* hydroxylated α-cristobalite SiO<sub>2</sub>(101) (single silanols, 4.9 OH/nm²), band of the Si-O stretch of OH bonded to Si (mixed with the bend of OH bonded to Si; motion of the slab's own bonds; 5 modes per cell) at the reacting site before the step O-H* + Ru(EtCp)(dmpd) → O-Ru(EtCp)* + Hdmpd (dmpd = 2,4-dimethylpentadienyl), lateral cell size 1.6 nm²: rev-vdW-DF2 mean length of the stretching bonds 1.644 Å